Ca-Mo co-doped m-ZrO₂ (P21/c), 6.25 cat% Ca and 6.25 cat% Mo, 0 GPa, Zr₂₈Ca₂Mo₂O₆₄ quasirandom supercell, single configuration
functional: r2SCAN+rVV10
⟨Z*⟩ of Ca: 2.58 e
⟨Z*⟩ of Zr: 5.35 e
⟨Z*⟩ of Mo: 6.58 e
⟨Z*⟩ of O: -2.63 e